DFT results

surface reaction SiCl2I2* → SiClI2* + Cl* on the Si-terminated MnP-type RhSi(011) surface (axes b < a < c) / rev-vdW-DF2 (remark: a reactant or product has no intact minimum; further bonds break past the saddle) / Cl-Si distance in the transition state (breaking bond): 2.14 Å / magnitude of the transition state's imaginary frequency (rigid slab): 53 cm-1 / net Bader charge on the adsorbate in the transition state: -0.22 e / zero-point correction to the forward barrier: -0.02 eV
SiH2Cl2* → SiH2Cl* + Cl* on the Si-terminated tetragonal WSi2(112) surface / rev-vdW-DF2 / Cl-Si distance in the transition state (breaking bond): 2.17 Å / magnitude of the transition state's imaginary frequency (rigid slab): 114 cm-1 / net Bader charge on the adsorbate in the transition state: -0.29 e / zero-point correction to the forward barrier: -0.02 eV
elementary step cyclo[CH(SiCl2)CHCHCHCH]* → cyclo[CH(SiCl)CHCHCHCH]* + Cl* on ScSi(010) (Sc/Si termination, lattice parameters c < a < b) / rev-vdW-DF2 (remark: the saddle is mainly another motion than the bond's breaking; further bonds break past the saddle) / Cl-Si distance in the transition state (breaking bond): 2.32 Å / magnitude of the transition state's imaginary frequency (rigid slab): 61 cm-1 / net Bader charge on the adsorbate in the transition state: -1.47 e / zero-point correction to the forward barrier: -0.05 eV
the reaction SiClI* → SiI* + Cl* on Si-terminated hexagonal MoSi2(10-11) / rev-vdW-DF2 / Cl-Si distance in the transition state (breaking bond): 2.37 Å / magnitude of the transition state's imaginary frequency (rigid slab): 31 cm-1 / net Bader charge on the adsorbate in the transition state: -0.44 e / zero-point correction to the forward barrier: -0.01 eV
the reaction SiH2Cl2* → SiH2Cl* + Cl* on Ni/Si-terminated NiSi(111) precovered with 1.9 acac per nm², 1.54 nm² cell, acac: acetylacetonate / rev-vdW-DF2 / Cl-Si distance in the transition state (breaking bond): 2.37 Å / magnitude of the transition state's imaginary frequency (rigid slab): 49 cm-1 / net Bader charge on the adsorbate in the transition state: -0.39 e / zero-point correction to the forward barrier: -0.01 eV
SiClI* → SiI* + Cl* step on the Ni-terminated δ-Ni2Si(100) slab (axes b < a < c) / rev-vdW-DF2 / Cl-Si distance in the transition state (breaking bond): 2.40 Å / magnitude of the transition state's imaginary frequency (rigid slab): 32 cm-1 / net Bader charge on the adsorbate in the transition state: 0.02 e / zero-point correction to the forward barrier: -0.01 eV
cyclo[CH(SiCl2)CHCHCHCH](ads) → cyclo[CH(SiCl)CHCHCHCH](ads) + Cl(ads) over Si-terminated TaSi2 (10-12) / rev-vdW-DF2 / Cl-Si distance in the transition state (breaking bond): 2.76 Å / magnitude of the transition state's imaginary frequency (rigid slab): 128 cm-1 / net Bader charge on the adsorbate in the transition state: -1.84 e / zero-point correction to the forward barrier: -0.02 eV